Computed values

Formula	Symmetry	System	Theory	Remark	Result
LaPdMnGe$_2$	#119	at p = 10 GPa	GGA-PBEsol	-	density of states within about 0.2 eV of the Fermi energy 0.588 states/eV per atom; spin polarisation near the Fermi level -0.56 %; maximum local spin moment 3.127 μB
TaCu$_3$	#221	-	SevenNet-l3i5 (machine-learned potential)	-	wavenumber of the lowest-lying optical phonon at the Brillouin zone centre (negative if imaginary) 99.66 cm^-1
AuAlSe$_2$	#13	-	mBEEF	-	m$_e$* 0.19 m0
LaYO$_3$	#156	-	GGA-PBEsol	-	wavenumber of the lowest-lying optical phonon at the Brillouin zone centre (negative if imaginary) 119.6 cm^-1; orientation-averaged phonon thermal conductivity at 300 K 4.646 W/(m K); lattice thermal conductivity perpendicular to the c axis at 300 K 4.560 W/(m K); phonon thermal conductivity along the c-axis at 300 K 4.816 W/(m K); average κ$_L$ at 300 K (isotopically pure) 4.646 W/(m K)
ScCuSe$_2$	#164	-	HSE06 hybrid DFT	-	V/N 20 Å³/atom
CdHg6Te7	R3m	-	GGA-PBEsol	-	elastic constant C$_{44}$ 12.21 GPa; ν$_H$ 0.349; longitudinal sound speed in the polycrystalline material 2.826 km s⁻¹; transverse sound velocity v$_t$ of the polycrystalline aggregate 1.362 km s⁻¹; Debye temperature from elastic constants 140.1 K
Ru$_3$Ge$_2$	#164	-	GGA-PBEsol	-	intrinsic resistivity at 300 K 33 micro-ohm cm
MoNiGa	Imma	-	r2SCAN+rVV10	-	density of states within about 0.2 eV of the Fermi energy 0.526 states/eV per atom
ZrTa$_2$Rh$_9$	#164	-	optB88-vdW	doubtful: it includes the strain energy of another functional's geometry	enthalpy of formation -0.6 eV per atom
Ta$_8$MnMo	#2	at p = 10 GPa	GGA-PBEsol	-	wavenumber of the lowest-lying optical phonon at the Brillouin zone centre (negative if imaginary) 115.5 cm^-1
V$_4$Mn$_5$Os	#65	-	r2SCAN meta-GGA	doubtful	V/N 14 Å³/atom
Au$_{10}$ZnAg	#12	-	GGA-PBEsol	-	bulk elastic modulus 165 GPa